Computed values

## Ga6FeY2 (111) surface (space group Fm-3m), d_slab = 9.9 Å
DFT-r2SCAN results
remark: doubtful
spin polarization near the Fermi level: 2.47 %

## MnB4, (010) film, about 11 Å thick
DFT-HSE06 results
spin polarization near the Fermi level: -12.56 %
max. atomic spin moment m_s: 2.212 μB

## Ba2NdCu2NbO8 (space group P4/mmm), K substituting for Ba, 1 in 4
DFT-PBEsol results
remark: doubtful
spin polarization near the Fermi level: 66.52 %
total spin magnetic moment of the cell: 4.632 μB

## RhMn3, slab model of the (111) surface, about 8 Å thick, with iron in place of the outermost manganese
HSEsol results
spin polarization near the Fermi level: -50.72 %
max. atomic spin moment m_s: 3.788 μB

## Fe3PtNi2 (space group P4/mmm), (110) surface, 3.6 Å film
DFT-HSE06 results
remark: doubtful
spin polarization near the Fermi level: -15.71 %

## Nb3MnSe6 (space group P6322), Sb substituting for Nb (site 2 of 2), 1 in 12
DFT-r2SCAN results
remark: doubtful: the average over energy may be far from the value at the Fermi level itself, and can even change the other way
spin polarization near the Fermi level: 29.24 %

## RuCa4O6 (space group R-3c)
DFT-PBEsol results
spin polarization near the Fermi level: -75.24 %
max. atomic spin moment m_s: 1.344 μB

## CrFeIr2 (space group Pmm2), neutral C interstitial, 32-atom cell
DFT-r2SCAN results
remark: doubtful
spin polarization near the Fermi level: -5.82 %
total spin magnetic moment of the cell: 8.238 μB
max. atomic spin moment m_s: 2.761 μB